DFT results

formula, symmetry, functional, distance between nearest iodine atoms [Å], nearest-neighbour Cs–I distance [Å]
CsI2, I4/mmm, r2SCAN+rVV10, 2.89, 3.80